DFT results

At the PBEsol level, PbZnSe2 (R-3m) shows a bulk modulus B0 of 66 GPa.
According to r²SCAN, lead zirconate (PbZrO3) (Pm-3m) (at 5 gigapascals) has a bulk modulus B0 of 192 GPa. Experiment gives PbZrO3 (orthorhombic perovskite, Pbam) at ambient pressure a bulk modulus of 154 GPa.
According to MACE-MPA-0 (machine-learned potential), In2GaP3 (Cm) has a bulk modulus B0 of 68 GPa.
According to PBEsol, wurtzite AlN (P63mc) has a bulk modulus B0 of 202 GPa. Experimentally, AlN (P63mc) has a bulk modulus of 208 GPa (wurtzite).
According to RPBE, SnGe (F-43m) has a bulk modulus B0 of 42 GPa.
At the PET-MAD-S 1.6 (machine-learned potential) level, Al3As2P (P3m1) shows a bulk modulus B0 of 71 GPa.
According to PET-OMat-S (machine-learned potential), Sn2Pb5Si (P3m1) has a bulk modulus B0 of 31 GPa.
According to r²SCAN, NbTiN2 (P4/mmm) has a bulk modulus B0 of 309 GPa.
According to PET-MAD-S 1.6 (machine-learned potential), CsCl-type LuHg (Pm-3m) has a bulk modulus B0 of 76 GPa.
According to PET-OMat-S (machine-learned potential), RuPd2NiSi4 (Pm) has a bulk modulus B0 of 164 GPa.
At the PBEsol level, In4P3As (I-42m) shows a bulk modulus B0 of 64 GPa.
At the PET-OMat-S (machine-learned potential) level, Cs3RbCl4 (Cmmm) shows a bulk modulus B0 of 15 GPa.
According to CHGNet 0.3.0 (machine-learned potential), In3AlN4 (R3m) (using the In3GaN4 cell parameters) has a bulk modulus B0 of 115 GPa.
According to MACE-MPA-0 (machine-learned potential), GaInAsSb (R3m) has a bulk modulus B0 of 48 GPa.
According to PBEsol, BaPd2P2 (I4/mmm) (initialized in the I4/mmm phase) has a bulk modulus B0 of 109 GPa.
At the optB88-vdW level, TaVC2 (P4/mmm) (using the TaNbC2 cell parameters) shows a bulk modulus B0 of 201 GPa.
At the PET-OMat-S (machine-learned potential) level, FeCoB2 (I-4m2) shows a bulk modulus B0 of 268 GPa.
According to PBEsol, SnSi4C5 (I-4) has a bulk modulus B0 of 202 GPa.
At the MACE-MPA-0 (machine-learned potential) level, NaYBiI (P4/mmm) shows a bulk modulus B0 of 36 GPa.
At the PBEsol level, copper gallium telluride (CuGaTe2) (R3m) shows a bulk modulus B0 of 54 GPa. As measured, CuGaTe2 (chalcopyrite, I-42d) has a bulk modulus of 44 GPa.
According to PBE, Ru (Fm-3m) has a bulk modulus B0 of 307 GPa. Experiment gives Ru (P63/mmc) a bulk modulus of 320.8 GPa (300 K).
At the MACE-MPA-0+D3(BJ) (machine-learned potential) level, Zr3GeO8 (Cmmm) shows a bulk modulus B0 of 190 GPa.
At the MACE-MPA-0 (machine-learned potential) level, CoNiCu (I4mm) shows a bulk modulus B0 of 171 GPa.
According to PET-OMat-S (machine-learned potential), VMn (Pm-3m) has a bulk modulus B0 of 222 GPa.